r2SCAN+rVV10 run on C8H5BrN2S (space group P-1) finished: avg. Bader charge (C) = 0.22 e, avg. Bader charge (H) = 0.08 e, avg. Bader charge (N) = -1.27 e, avg. Bader charge (S) = 0.30 e, avg. Bader charge (Br) = 0.06 e
r²SCAN run on Rh2WV5 (space group Amm2) finished: avg. Bader charge (V) = 0.74 e, avg. Bader charge (W) = -0.86 e, avg. Bader charge (Rh) = -1.41 e
r²SCAN run on Zn7Ta6 (space group R-3m) finished: avg. Bader charge (Ta) = 0.49 e, avg. Bader charge (Zn) = -0.42 e
r²SCAN run on Ir2Mg2Si (space group Immm) finished: avg. Bader charge (Mg) = 1.62 e, avg. Bader charge (Ir) = -2.29 e, avg. Bader charge (Si) = 1.35 e
r²SCAN run on AgFe2Y5 (space group I4/mcm) finished: avg. Bader charge (Y) = 1.26 e, avg. Bader charge (Fe) = -1.97 e, avg. Bader charge (Ag) = -2.37 e
r²SCAN run on columbite Nb2MgO6 finished: avg. Bader charge (Mg) = 1.78 e, avg. Bader charge (Nb) = 2.86 e, avg. Bader charge (O) = -1.25 e
r²SCAN run on LaAgAu2 (space group Pmmn) finished: avg. Bader charge (La) = 1.69 e, avg. Bader charge (Ag) = -0.09 e, avg. Bader charge (Au) = -0.80 e
r2SCAN+rVV10 run on Ra3Hf2Se7 (space group I4/mmm) finished: avg. Bader charge (Ra) = 1.54 e, avg. Bader charge (Hf) = 2.11 e, avg. Bader charge (Se) = -1.26 e
r²SCAN run on Ba6Pd2O (space group P21/c) finished: avg. Bader charge (Ba) = 0.89 e, avg. Bader charge (Pd) = -1.91 e, avg. Bader charge (O) = -1.49 e
r²SCAN run on K3DySi2O7 (space group P63/mcm) finished: avg. Bader charge (K) = 0.85 e, avg. Bader charge (Dy) = 2.26 e, avg. Bader charge (Si) = 3.31 e, avg. Bader charge (O) = -1.63 e
r²SCAN run on LaScMn2Si2C (space group Cm) finished: avg. Bader charge (La) = 1.47 e, avg. Bader charge (Sc) = 1.64 e, avg. Bader charge (Mn) = 0.40 e, avg. Bader charge (Si) = -1.10 e, avg. Bader charge (C) = -1.72 e
r2SCAN+U run on MgFe2Mo2O8Cl2 (space group C2/m) finished: avg. Bader charge (Mg) = 1.76 e, avg. Bader charge (Fe) = 1.52 e, avg. Bader charge (Mo) = 2.80 e, avg. Bader charge (O) = -1.11 e, avg. Bader charge (Cl) = -0.78 e
r2SCAN+rVV10 run on Bi4SnIn4 (space group I4/m) finished: avg. Bader charge (In) = 0.16 e, avg. Bader charge (Sn) = -0.08 e, avg. Bader charge (Bi) = -0.14 e
r2SCAN+rVV10 run on Ba5Sb2OS (space group P4/mmm) finished: avg. Bader charge (Ba) = 1.35 e, avg. Bader charge (Sb) = -1.89 e, avg. Bader charge (O) = -1.48 e, avg. Bader charge (S) = -1.51 e
r²SCAN run on RhFe3Sb8 (space group P2/m) finished: avg. Bader charge (Fe) = 0.09 e, avg. Bader charge (Rh) = -0.56 e, avg. Bader charge (Sb) = 0.04 e
r²SCAN run on Y7Co4InGe12 (space group P4/m) finished: avg. Bader charge (Y) = 1.63 e, avg. Bader charge (Co) = -0.51 e, avg. Bader charge (In) = -0.55 e, avg. Bader charge (Ge) = -0.73 e
r²SCAN run on LaRuRhGa2 (space group I-4m2) finished: avg. Bader charge (La) = 1.61 e, avg. Bader charge (Ru) = -0.78 e, avg. Bader charge (Rh) = -0.87 e, avg. Bader charge (Ga) = 0.02 e
r²SCAN run on In4La5Sr (space group P4/mmm) finished: avg. Bader charge (Sr) = 0.81 e, avg. Bader charge (La) = 0.88 e, avg. Bader charge (In) = -1.30 e
r²SCAN run on Ga4PtRhY2 (space group Amm2) finished: avg. Bader charge (Y) = 1.71 e, avg. Bader charge (Rh) = -1.31 e, avg. Bader charge (Pt) = -1.66 e, avg. Bader charge (Ga) = -0.11 e
r2SCAN+rVV10 run on RbC2N2I3 (space group Pmmn) finished: avg. Bader charge (Rb) = 0.88 e, avg. Bader charge (C) = 0.77 e, avg. Bader charge (N) = -1.34 e, avg. Bader charge (I) = 0.09 e
r²SCAN run on AuPt2B (space group R3m) finished: avg. Bader charge (Pt) = -0.19 e, avg. Bader charge (Au) = -0.09 e, avg. Bader charge (B) = 0.47 e
r²SCAN run on SnNi5B (space group P4/mmm) finished: avg. Bader charge (Ni) = -0.06 e, avg. Bader charge (Sn) = 0.59 e, avg. Bader charge (B) = -0.29 e
r²SCAN run on VO2F (space group P1) finished: avg. Bader charge (V) = 2.39 e, avg. Bader charge (O) = -0.86 e, avg. Bader charge (F) = -0.68 e
r2SCAN+rVV10 run on TiBaS3 (space group P21/m) finished: avg. Bader charge (Ba) = 1.53 e, avg. Bader charge (Ti) = 1.80 e, avg. Bader charge (S) = -1.11 e